When a surface Cu atom (bonded to H and 9 Cu; level with the adsorbate-free surface's top heavy atom; one of 3 alike) beside reacted GeH4 (split into GeH3 (on Cu) and H (on Cu)) on bare Cu(111) (coverage 1.14 per nm²) is calculated with r2SCAN ΔSCF on r2SCAN+rVV10 geometries (remark: its lab check passed, but had no case like this; other products may be lower), the Cu 2p3/2 BE (vs. EF, one-point calibration to experiment) is 932.69 eV, the ΔBE(Cu 2p3/2) vs. the substrate peak is -0.11 eV, the initial-state contribution to the Cu 2p3/2 core-level shift relative to the substrate peak is -0.17 eV and the ΔBE_final(Cu 2p3/2) vs. substrate peak is 0.06 eV.